DFT results

With r2SCAN+rVV10, we obtain for the reaction Zn-O + H2S → Zn-SH + H-O of one molecule with one Zn-O bond in non-crystalline InGaZnO4 (one representative bond, r = 2.01 Å, attacked atom Zn (neighbors O ×4), leaving atom O (neighbors Zn ×2, In ×2, angles to the bond 107°/118°/127°)) (remark: a learned potential made the glass; other bonds change too; the molecule falls apart with no barrier) a ΔZPE of reaction (vs. free molecule + bare glass) of 0.18 eV.